compound & symmetry & system & method & remark & surface formation energy [J/m^2] \\
\hline
Zr2CoCuSn2 (103) surface & I-42d, #122 & spin-unpolarized & r²SCAN & may be polar & 1.98 \\
Sr2RuNbO6 (121) surface & I4/m, #87 & - & r²SCAN & - & 1.41 \\
Ag8Mg16Ga7SbTe32 & I-42m & (101) surface & r²SCAN & - & 0.39 \\
Zr3SnMo8O32 (100) surface & C2, #5 & - & r²SCAN & - & 0.55 \\
YN (111) surface & F-43m, #216 & - & r²SCAN & may be polar & 2.08 \\
Zn3Ga2Se6 (10-2) surface & C2, #5 & - & r2SCAN+rVV10 & - & 0.58 \\
Ge8Se7S (001) surface & P-1, #2 & - & r2SCAN+D4 & - & 0.22 \\
BeHgGe2P4 (101) surface & I-4, #82 & - & r²SCAN & may be polar & 0.92 \\
Na2ReO3 (10-11) surface & P63/mcm, #193 & - & r²SCAN & - & 0.63 \\
Zr4PtAl (001) surface & I422, #97 & - & r²SCAN & - & 1.81 \\
TlCu2Te3 (111) surface & Cc, #9 & - & r2SCAN+rVV10 & - & 0.52 \\
CaAs2P & P-1 & (10-1) surface & r2SCAN+rVV10 & - & 0.81 \\
Y3Pd2In3 (130) surface & Cmcm, #63 & - & r²SCAN & - & 1.07 \\
Y2Rh2Zn (112) surface & Immm, #71 & - & r²SCAN & - & 1.29 \\
Cd2ZnTe2Se (110) surface & Cmc21, #36 & - & r2SCAN+rVV10 & - & 0.38 \\
Ti2Ga5 (171) surface & Cmcm, #63 & - & r²SCAN & - & 1.33 \\
Ag2CuPTe4 (211) surface & I-4, #82 & - & r2SCAN+rVV10 & - & 0.42 \\
B2 RhZn (110) surface & - & - & r²SCAN & - & 1.89 \\
WMo (221) surface & Fd-3m, #227 & - & r²SCAN & - & 3.47 \\
Gd2Si2O7 (100) surface & Pnma, #62 & - & r²SCAN & - & 1.01 \\
Ba3Zn2Al (130) surface & C2/c, #15 & - & r²SCAN & - & 0.49 \\
CuBe4Al (311) surface & F-43m, #216 & - & r²SCAN & - & 1.74 \\
Ta4VSi3 (211) surface & I4/mcm, #140 & - & r²SCAN & - & 2.62 \\
CsGaS2-mC16 (110) surface & - & - & r²SCAN & - & 0.13 \\
CaRh2O4 (201) surface & Pnma, #62 & - & r²SCAN & - & 1.87 \\
Sr7Pb3N2 (100) surface & Cmmm, #65 & - & r²SCAN & - & 0.57 \\
SrAg5 (11-20) surface & P6/mmm, #191 & - & r²SCAN & - & 0.86 \\
La5Si3 (010) surface & C2/m, #12 & - & r²SCAN & - & 0.90 \\
Fe2IrB2 (201) surface & P4/mbm, #127 & - & r²SCAN & - & 2.16 \\
SmCuW2O8 (100) surface & P-1, #2 & - & r²SCAN & - & 0.53 \\
Hf5Te (201) surface & C2/m, #12 & - & r²SCAN & - & 1.42 \\
BaMn(AsO4)2 (112) surface & C2/m, #12 & - & r2SCAN+U & - & 0.75 \\